Relaxed structures from a DFT study of CH3NC(CH3)NCH2 adsorbed on Al/Ru-terminated RuAl(110)

They can include metastable forms and reference structures, such as a clean host or a free molecule. Learned potentials proposed many of the starting structures, and made any amorphous part.

A slab (Al32C4H8N2Ru32), relaxed in rev-vdW-DF2 with the first 32 atoms held:
78
Lattice="10.3674 0 0 -3.4558 9.7744 0 0 0 25" pbc="T T F"
Ru 0.864 1.222 6
Al 3.456 1.222 6
Ru 6.048 1.222 6
Al 8.639 1.222 6
Al 0 3.665 6
Ru 2.592 3.665 6
Al 5.184 3.665 6
Ru 7.776 3.665 6
Ru -0.864 6.109 6
Al 1.728 6.109 6
Ru 4.32 6.109 6
Al 6.912 6.109 6
Al -1.728 8.553 6
Ru 0.864 8.553 6
Al 3.456 8.553 6
Ru 6.048 8.553 6
Al 0 0 8.116
Ru 2.592 0 8.116
Al 5.184 0 8.116
Ru 7.776 0 8.116
Ru -0.864 2.444 8.116
Al 1.728 2.444 8.116
Ru 4.32 2.444 8.116
Al 6.912 2.444 8.116
Al -1.728 4.887 8.116
Ru 0.864 4.887 8.116
Al 3.456 4.887 8.116
Ru 6.048 4.887 8.116
Ru -2.592 7.331 8.116
Al 0 7.331 8.116
Ru 2.592 7.331 8.116
Al 5.184 7.331 8.116
Ru 0.863 1.219 10.198
Al 3.45 1.225 10.214
Ru 6.04 1.226 10.213
Al 8.631 1.206 10.21
Ru 7.772 3.643 10.183
Al 0.016 3.67 10.226
Ru 2.594 3.672 10.213
Al 5.184 3.672 10.218
Ru -0.858 6.115 10.229
Al 1.734 6.083 10.247
Ru 4.32 6.118 10.215
Al 6.915 6.105 10.218
Ru 6.058 8.537 10.212
Ru 0.871 8.553 10.21
Al 3.466 8.566 10.188
Al -1.723 8.55 10.256
Al 8.598 4.867 12.243
Al 5.113 0.013 12.33
Al 10.274 0.037 12.284
Al 1.712 2.446 12.296
Al 6.894 2.436 12.35
Ru 9.469 2.442 12.282
Ru 4.308 2.46 12.298
Al 3.453 4.895 12.34
Ru 6.063 4.879 12.308
Al 0.189 7.292 12.269
Al 5.291 7.319 12.341
Ru 2.714 7.373 12.282
Ru 4.261 9.751 12.313
Ru 2.493 0.053 12.385
Ru -2.526 7.422 12.444
Ru 0.855 4.84 12.456
N -0.829 7.226 13.914
C -1.539 8.44 14.061
H -0.797 9.374 14.167
N 0.089 5.205 14.425
C -0.676 6.2 14.823
H -2.217 8.525 14.921
H 1.333 3.664 15.095
H -0.4 3.343 15.325
C 0.379 4.124 15.375
H 7.983 6.702 15.996
C -1.376 6.29 16.145
H 0.466 4.496 16.408
H -1.484 5.309 16.619
H -0.836 6.958 16.836

A slab (Al32C4H8N2Ru32), relaxed in rev-vdW-DF2 with the first 32 atoms held:
78
Lattice="10.3674 0 0 -3.4558 9.7744 0 0 0 25" pbc="T T F"
Ru 0.864 1.222 6
Al 3.456 1.222 6
Ru 6.048 1.222 6
Al 8.639 1.222 6
Al 0 3.665 6
Ru 2.592 3.665 6
Al 5.184 3.665 6
Ru 7.776 3.665 6
Ru -0.864 6.109 6
Al 1.728 6.109 6
Ru 4.32 6.109 6
Al 6.912 6.109 6
Al -1.728 8.553 6
Ru 0.864 8.553 6
Al 3.456 8.553 6
Ru 6.048 8.553 6
Al 0 0 8.116
Ru 2.592 0 8.116
Al 5.184 0 8.116
Ru 7.776 0 8.116
Ru -0.864 2.444 8.116
Al 1.728 2.444 8.116
Ru 4.32 2.444 8.116
Al 6.912 2.444 8.116
Al -1.728 4.887 8.116
Ru 0.864 4.887 8.116
Al 3.456 4.887 8.116
Ru 6.048 4.887 8.116
Ru -2.592 7.331 8.116
Al 0 7.331 8.116
Ru 2.592 7.331 8.116
Al 5.184 7.331 8.116
Ru 0.874 1.206 10.212
Ru 6.055 1.223 10.21
Al 8.649 1.235 10.188
Al -0.008 3.65 10.21
Ru 2.59 3.662 10.198
Al 5.178 3.669 10.214
Ru 7.768 3.669 10.213
Ru -0.868 6.087 10.183
Al 1.744 6.114 10.226
Ru 4.322 6.116 10.213
Al 6.911 6.116 10.218
Al -1.725 8.549 10.218
Al 3.462 8.527 10.247
Ru 0.87 8.558 10.229
Ru 6.048 8.562 10.215
Al 3.461 1.219 10.256
Al -0.041 7.311 12.244
Ru 7.898 0.043 12.282
Ru 9.444 2.42 12.312
Al 1.634 2.481 12.284
Al 6.84 2.457 12.33
Ru 0.83 4.886 12.282
Al 3.44 4.89 12.296
Ru 6.036 4.904 12.298
Al 8.622 4.88 12.349
Ru -2.577 7.322 12.308
Al 5.181 7.339 12.341
Al 1.917 9.735 12.268
Al -3.348 9.763 12.341
Ru 2.658 0.091 12.444
Ru 4.221 2.497 12.385
Ru 2.583 7.283 12.457
N 0.9 9.671 13.913
C 3.645 1.109 14.061
H 4.385 2.044 14.167
N 1.82 7.652 14.428
C 1.058 8.648 14.825
H 2.967 1.192 14.922
H 3.06 6.102 15.085
H 1.328 5.798 15.343
C 2.115 6.572 15.378
H -0.671 9.093 15.987
C 0.363 8.751 16.148
H 2.223 6.947 16.407
H 0.32 7.79 16.669
H 0.861 9.485 16.802

A slab (Al32C4H8N2Ru32), relaxed in rev-vdW-DF2 with the first 32 atoms held:
78
Lattice="10.3674 0 0 -3.4558 9.7744 0 0 0 25" pbc="T T F"
Ru 0.864 1.222 6
Al 3.456 1.222 6
Ru 6.048 1.222 6
Al 8.639 1.222 6
Al 0 3.665 6
Ru 2.592 3.665 6
Al 5.184 3.665 6
Ru 7.776 3.665 6
Ru -0.864 6.109 6
Al 1.728 6.109 6
Ru 4.32 6.109 6
Al 6.912 6.109 6
Al -1.728 8.553 6
Ru 0.864 8.553 6
Al 3.456 8.553 6
Ru 6.048 8.553 6
Al 0 0 8.116
Ru 2.592 0 8.116
Al 5.184 0 8.116
Ru 7.776 0 8.116
Ru -0.864 2.444 8.116
Al 1.728 2.444 8.116
Ru 4.32 2.444 8.116
Al 6.912 2.444 8.116
Al -1.728 4.887 8.116
Ru 0.864 4.887 8.116
Al 3.456 4.887 8.116
Ru 6.048 4.887 8.116
Ru -2.592 7.331 8.116
Al 0 7.331 8.116
Ru 2.592 7.331 8.116
Al 5.184 7.331 8.116
Ru 0.86 1.2 10.183
Al 3.472 1.227 10.226
Ru 6.05 1.229 10.213
Al 8.639 1.229 10.218
Al 5.19 3.639 10.247
Al 0.003 3.662 10.218
Ru 2.598 3.671 10.229
Ru 7.776 3.675 10.215
Ru -0.854 6.093 10.212
Ru 4.327 6.11 10.21
Al 6.922 6.123 10.188
Al -1.736 8.537 10.21
Ru 0.862 8.55 10.198
Al 3.45 8.556 10.214
Ru 6.04 8.557 10.213
Al 1.733 6.106 10.256
Al 1.687 2.423 12.243
Al 5.168 0.003 12.296
Ru 7.764 0.017 12.298
Ru -0.849 2.435 12.308
Al 6.909 2.452 12.341
Al 3.645 4.848 12.268
Al -1.621 4.876 12.341
Ru 6.17 4.93 12.282
Al 5.112 7.344 12.33
Ru 7.716 7.307 12.313
Al -0.094 7.368 12.284
Ru -0.898 9.773 12.282
Al 6.895 9.767 12.349
Ru 0.93 4.979 12.444
Ru 2.493 7.385 12.385
Ru 4.311 2.396 12.458
N 2.628 4.784 13.913
C 1.916 5.996 14.061
H 2.657 6.932 14.167
N 3.547 2.764 14.428
C 2.784 3.761 14.825
H 1.238 6.08 14.921
H 4.782 1.21 15.084
H 3.049 0.912 15.344
C 3.839 1.683 15.378
H 1.054 4.204 15.985
C 2.087 3.862 16.147
H 3.948 2.059 16.407
H 2.042 2.9 16.666
H 2.585 4.595 16.802

A slab (Al32C4H8N2Ru32), relaxed in rev-vdW-DF2 with the first 32 atoms held:
78
Lattice="10.3674 0 0 -3.4558 9.7744 0 0 0 25" pbc="T T F"
Ru 0.864 1.222 6
Al 3.456 1.222 6
Ru 6.048 1.222 6
Al 8.639 1.222 6
Al 0 3.665 6
Ru 2.592 3.665 6
Al 5.184 3.665 6
Ru 7.776 3.665 6
Ru -0.864 6.109 6
Al 1.728 6.109 6
Ru 4.32 6.109 6
Al 6.912 6.109 6
Al -1.728 8.553 6
Ru 0.864 8.553 6
Al 3.456 8.553 6
Ru 6.048 8.553 6
Al 0 0 8.116
Ru 2.592 0 8.116
Al 5.184 0 8.116
Ru 7.776 0 8.116
Ru -0.864 2.444 8.116
Al 1.728 2.444 8.116
Ru 4.32 2.444 8.116
Al 6.912 2.444 8.116
Al -1.728 4.887 8.116
Ru 0.864 4.887 8.116
Al 3.456 4.887 8.116
Ru 6.048 4.887 8.116
Ru -2.592 7.331 8.116
Al 0 7.331 8.116
Ru 2.592 7.331 8.116
Al 5.184 7.331 8.116
Ru 0.859 1.21 10.215
Al 3.478 1.236 10.241
Ru 6.04 1.226 10.217
Al 8.631 1.222 10.166
Ru 2.582 3.663 10.225
Al 5.174 3.652 10.231
Ru 7.773 3.676 10.208
Ru -0.85 6.092 10.207
Al 1.73 6.111 10.229
Ru 4.336 6.121 10.189
Al 6.923 6.129 10.204
Al -1.733 8.532 10.2
Ru 0.858 8.558 10.217
Al 3.452 8.558 10.218
Ru 6.043 8.556 10.205
Al -0.012 3.646 10.27
Al 5.215 0.024 12.345
Ru 7.816 0.084 12.287
Al 1.781 2.296 12.27
Al 6.862 2.498 12.299
Al 3.484 4.948 12.268
Ru 6.06 4.948 12.277
Al 8.634 4.899 12.296
Al 0.038 7.24 12.338
Ru -2.572 7.328 12.32
Ru 2.617 7.36 12.313
Al 5.18 7.386 12.344
Ru -0.822 9.669 12.28
Al -3.422 9.751 12.311
Ru 9.407 2.44 12.449
Ru 0.892 4.832 12.358
Ru 4.319 2.477 12.46
N 1.397 3.294 13.877
C 0.022 2.969 14.268
N 3.641 3.132 14.394
H -0.031 2.014 14.828
C 2.426 3.452 14.789
H -0.455 3.769 14.856
H 5.537 2.584 15.095
H 5.168 4.313 15.284
C 4.743 3.295 15.351
C 2.107 3.965 16.163
H 1.091 4.377 16.183
H 4.423 3.099 16.385
H 2.811 4.754 16.458
H 2.166 3.162 16.916

A slab (Al32C4H8N2Ru32), relaxed in rev-vdW-DF2 with the first 32 atoms held:
78
Lattice="10.3674 0 0 -3.4558 9.7744 0 0 0 25" pbc="T T F"
Ru 0.864 1.222 6
Al 3.456 1.222 6
Ru 6.048 1.222 6
Al 8.639 1.222 6
Al 0 3.665 6
Ru 2.592 3.665 6
Al 5.184 3.665 6
Ru 7.776 3.665 6
Ru -0.864 6.109 6
Al 1.728 6.109 6
Ru 4.32 6.109 6
Al 6.912 6.109 6
Al -1.728 8.553 6
Ru 0.864 8.553 6
Al 3.456 8.553 6
Ru 6.048 8.553 6
Al 0 0 8.116
Ru 2.592 0 8.116
Al 5.184 0 8.116
Ru 7.776 0 8.116
Ru -0.864 2.444 8.116
Al 1.728 2.444 8.116
Ru 4.32 2.444 8.116
Al 6.912 2.444 8.116
Al -1.728 4.887 8.116
Ru 0.864 4.887 8.116
Al 3.456 4.887 8.116
Ru 6.048 4.887 8.116
Ru -2.592 7.331 8.116
Al 0 7.331 8.116
Ru 2.592 7.331 8.116
Al 5.184 7.331 8.116
Ru 0.862 1.22 10.215
Al 3.449 1.22 10.184
Ru 6.037 1.203 10.188
Al 8.655 1.241 10.217
Al -0.014 3.647 10.229
Ru 2.585 3.666 10.214
Ru 7.769 3.683 10.235
Ru -0.86 6.104 10.226
Al 1.736 6.127 10.206
Ru 4.331 6.1 10.207
Al 6.911 6.126 10.227
Al 3.454 8.537 10.202
Al -1.726 8.554 10.204
Ru 0.862 8.557 10.211
Ru 6.044 8.564 10.21
Al 5.165 3.652 10.254
Al 6.923 2.352 12.218
Ru 2.623 0.036 12.29
Al 0.009 0.054 12.34
Al 1.73 2.443 12.317
Ru 0.914 4.89 12.266
Al 3.457 4.9 12.291
Ru 6.042 4.859 12.343
Al 0.013 7.345 12.338
Ru 2.62 7.343 12.316
Al 5.217 7.298 12.33
Ru -2.575 7.406 12.304
Ru 4.335 9.735 12.278
Al 1.747 9.764 12.331
Ru -0.859 2.481 12.387
Al -1.755 4.981 12.397
Ru 4.329 2.442 12.455
N 6.483 3.684 14.046
N 8.795 3.908 14.065
C 5.233 2.986 14.333
H 0.348 4.716 14.416
C 7.643 3.42 14.65
H 5.37 2.049 14.893
H 4.544 3.655 14.87
C -0.45 4.18 14.979
H 0 3.264 15.391
H -0.762 4.85 15.801
H 8.489 1.881 15.884
C 7.732 2.677 15.949
H 6.773 2.236 16.232
H 8.039 3.367 16.752
